## Ag1 Co2 Cu1 Sn4 in P2/m, No. 10
GGA-PBEsol results
average bond length from Co to its 8 closest atoms: 2.585 Å